We ran PBEsol ΔSCF on r²SCAN+rVV10 geometries on a Zr atom (bonded to 4 Cl, and to N of the surface) of intact adsorbed ZrCl4 on β-Si3N4(0001) surface with 6.0 NH2 and 6.0 NH groups per nm² (adsorbed at a surface density of 0.67 × 10¹⁴ per cm²) (remark: not checked against measurements; less sure, as electrons probably drifted into a level that the hole pulls down; less sure for a transition metal in a compound) and found that its Zr 3d5/2 core-level shift with respect to Zr bound to 4 Cl atoms in gaseous ZrCl4 is -2.76 eV.
When a Zr atom (bonded to 4 N, and to 2 O of the surface) of intact adsorbed Zr(NMe2)4 on a-SiO2 (4.1 OH/nm²) (adsorbed at a surface density of 0.69 × 10¹⁴ per cm²) is calculated with r²SCAN ΔSCF on r²SCAN+rVV10 geometries (remark: not checked against measurements; one small patch, and a learned potential made the glass; the surface is metastable, as it has a lower form; at best metastable, as a reacted form is lower; less sure for a transition metal in a compound), the core-level Zr 3d5/2 binding-energy shift (relative to Zr bonded to 4 N in gaseous Zr(NMe2)4) is 0.53 eV, the initial-state part of the Zr 3d5/2 shift (relative to Zr bonded to 4 N in gaseous Zr(NMe2)4) is 1.14 eV and the final-state (screening) part of the Zr 3d5/2 shift (relative to Zr bonded to 4 N in gaseous Zr(NMe2)4) is -0.61 eV.
We ran PBEsol ΔSCF on r²SCAN+rVV10 geometries on a Zr atom (in C6H17N2OZr; bonded to 2 N and O, and to 2 O of the surface) of the adsorbed product of the step O-Zr(NEtMe)3* + H2O → O-Zr(NEtMe)2(OH)* + HNEtMe (earlier: Zr(NEtMe)4 binds at O-H and loses NEtMe as HNEtMe) on hydroxyl-covered monoclinic ZrO2(-111) with a bridging OH density of 4.5 × 10¹⁴ cm⁻² (adsorbed at a surface density of 0.75 × 10¹⁴ per cm²) (remark: not checked against measurements; the product may have lower forms; less sure for a transition metal in a compound) and found that its core-level Zr 3d5/2 binding-energy shift (relative to Zr bonded to 4 N in gaseous Zr(NEtMe)4) is 0.44 eV.
When a Zr atom (bonded to 4 Cl, and to 4 Rh of the surface) of intact adsorbed ZrCl4 on pristine Rh(111) (adsorbed at a surface density of 1.01 × 10¹⁴ per cm²) is calculated with r²SCAN ΔSCF on r²SCAN+rVV10 geometries (remark: not checked against measurements; less sure for a transition metal in a compound), the Zr 3d5/2 binding energy shift relative to Zr bonded to 4 Cl in gas-phase ZrCl4, with the work function of the adsorbate-free surface added is -3.89 eV, the initial-state Zr 3d5/2 CLS vs Zr bonded to 4 Cl in ZrCl4(g), after adding Φ of the adsorbate-free surface is -0.77 eV and the screening contribution to the Zr 3d5/2 binding energy shift with respect to Zr bound to 4 Cl in gaseous ZrCl4, with the work function of the adsorbate-free surface added is -3.12 eV.
We ran PBEsol ΔSCF on r²SCAN+rVV10 geometries on a Zr atom (bonded to 4 N) of gaseous tetrakis(dimethylamido)zirconium (Zr(NMe2)4) (free molecule) (remark: its lab check passed, but lacked some of these elements; less sure for a transition metal in a compound) and found that its Zr 3d5/2 core-level shift with respect to Zr bound to 4 Cl atoms in gaseous ZrCl4 is -4.02 eV.
We ran RPBE ΔSCF on r²SCAN+rVV10 geometries on a Zr atom (bonded to 4 N, and to Ni of the surface) of intact adsorbed Zr(NMe2)4 on pristine NiAl(110) (adsorbed at a surface density of 1.08 × 10¹⁴ per cm²) (remark: not checked against measurements; less sure for a transition metal in a compound) and found that its core-level Zr 3d5/2 binding-energy shift (relative to Zr bonded to 4 N in gaseous Zr(NMe2)4, after adding the adsorbate-free surface's work function) is -0.21 eV.
We ran HSE06 ΔSCF on r²SCAN+rVV10 geometries on a Zr atom (in C9H17N2Zr; bonded to 2 N and 5 C, and to O of the surface) of reacted ZrCp(NMe2)3 (split into C9H17N2Zr (on O and Zn) and C2H6N (on Ga)) on bare, unpassivated amorphous InGaZnO4 (adsorbed at a surface density of 0.86 × 10¹⁴ per cm²) (remark: not checked against measurements; one small patch, and a learned potential made the glass; other products may be lower; less sure, as electrons probably drifted into a level that the hole pulls down; less sure for a transition metal in a compound) and found that its core-level Zr 3d5/2 binding-energy shift (relative to Zr bonded to 3 N and 5 C in gaseous ZrCp(NMe2)3) is 2.18 eV.
When a Zr atom (bonded to 4 F) of gaseous zirconium tetrafluoride (ZrF4) (isolated molecule) is calculated with PBEsol ΔSCF on r²SCAN+rVV10 geometries (remark: its lab check passed, but lacked some of these elements; less sure for a transition metal in a compound), the Zr 3d5/2 core-level shift with respect to Zr bound to 4 Cl atoms in gaseous ZrCl4 is 1.35 eV.